DFT results

Crystal & Symmetry & System & Functional & Remark & Result \\
\hline
monoclinic HfO2 & - & defect pair of a Si substitutional on Hf and a Nb substitutional on Hf, charge -2, spin 1/2, about C1 symmetry, nucleus: Nb with 7 O at 2.09 to 2.30 Å, part of the defect and with the most spin & PBEsol on HSE06 geometries & transition-metal guests' couplings missed their lab check; may be spin-contaminated; the orbital term is left out, and may be large & dipolar ⁹³Nb hyperfine coupling T (A∥ = A_iso + 2T) 53.4 MHz \\
tetragonal SrTiO3 & I4/mcm & Cd on Ti's site, charge -1, spin 1/2, about C1 symmetry, nucleus: O with 1 Ti at 1.91 Å, 1 Cd at 2.22 Å and 2 Sr at 2.45 to 2.51 Å, 2.24 Å from the atom with the most spin & hybrid DFT (HSE06) & this charge is never the stable one; some of the distortion may be the host's own & ¹⁷O isotropic hyperfine coupling constant -43.9 MHz; anisotropic ¹⁷O hyperfine coupling constant b (A∥ = a + 2b) -68.4 MHz; ¹⁷O quadrupolar coupling constant CQ -8.58 MHz; electric field gradient asymmetry parameter 0.19; atomic spin population (Voronoi partitioning) 0.423 electrons; spin-up minus spin-down s occupation in the atom's PAW sphere 0.008 electrons \\
α-cristobalite SiO2(101) surface with 4.9 single silanol groups per nm² & - & V atom (in C6H16O4V; bonded to 4 O, and to O of the surface) of the adsorbed product of the step O-VO(OiPr)2* + H2O → O-V(OH)2(OiPr)2* (earlier: VO(OiPr)3 binds at O-H and loses OiPr as iPrOH), at a coverage of 0.61/nm² & HSE06 ΔSCF on r²SCAN+rVV10 geometries & not checked against measurements; the product may have lower forms; less sure, as electrons probably drifted into a level that the hole pulls down; less sure for a transition metal in a compound & core-level V 2p3/2 binding-energy shift (relative to V bonded to 4 O in gaseous VO(OiPr)3) 1.39 eV \\
amorphous In-Ga-Zn-O (In:Ga:Zn = 1:4:1) & - & Ga atom (bonded to 5 O at 1.88 to 2.12 Å), no defects, quench #4 & DFT (r2SCAN) & such values missed their lab check; a learned potential made the glass; the sign means little, as η is near 1 & ⁷¹Ga quadrupolar coupling constant C_Q 10.0 MHz; quadrupolar asymmetry parameter ηQ 1 \\
HCHO* dissociation to HCO* and H* on the Ru(0001) surface at a Cp precoverage of 1.9 nm⁻² & - & surface cell area 1.59 nm² & harmonic transition-state theory on RPBE//rev-vdW-DF2 & any barrier to entering the layer is left out; may be too fast, as any rise to the separated fragments isn't counted; a reactant or product has no intact minimum & log10 of the reactive sticking coefficient at 300 °C, neglecting site blocking by the layer -0.4 \\
H3PO4-induced W–N bond rupture in the oxidized tungsten nitride surface model WO2(OH)-NHWO2OH under aqueous conditions & - & 3 additional explicit water molecules, 1 M etchant, alternative to the lowest pathway found, incoming group binds to the metal first & ωB97M-V/C-PCM//B3LYP-D4 & this method missed its lab check; the metal has fewer neighbors than in many solids, so may react far more easily than its film; the metal may hold too few waters; ωB97M-V's barriers on metals are below measured ones; forms with a further bridge, which can be much lower, were left out & Gibbs free energy barrier at 25 °C (largest rise from the reactants or any preceding minimum) 51.5 kJ mol⁻¹ \\
bare Cu(111) slab & - & surface Cu atom (bonded to 9 Cu, and to Cl and Ta of the adsorbate; 0.1 Å above the adsorbate-free surface's top heavy atom; one of 3 alike) beside the adsorbed product of the step TaCl5 → TaCl4* + Cl*, at a coverage of 1.14/nm² & r²SCAN ΔSCF on r²SCAN+rVV10 geometries & its lab check passed, but had no case like this; the product may have lower forms & Cu 2p3/2 binding energy (referenced to the Fermi level, calibrated to one measured line) 932.64 eV; ΔEB(Cu 2p3/2) relative to the substrate line -0.16 eV; initial-state Cu 2p3/2 chemical shift referenced to the substrate signal -0.19 eV; final-state contribution to the Cu 2p3/2 core-level shift relative to the substrate peak 0.03 eV \\
interstitial oxygen near the interface between amorphous HfO2 and the underlying amorphous InGaZn4O7 & - & 1.6 Å into the amorphous HfO2 from interface 2, bonded to 1 O at charge +2, bonded to 1 Hf + 1 In + 2 Zn at charge -2, Fermi level at the VBM of amorphous InGaZn4O7, against O2 molecules & DFT (r2SCAN) & one site in one model; the defect moves or rebonds away from this site; its depth differs with its charge; not checked against measurements & formation energy (q = -1) 2.12 eV; formation energy (q = -2) 2.76 eV \\